Hf3PtSe8 (P-3m1), (0001) in-plane biaxial strain of +0.8% by rVV10 → lowest zone-centre optic mode frequency (negative when imaginary) 15.69 cm-1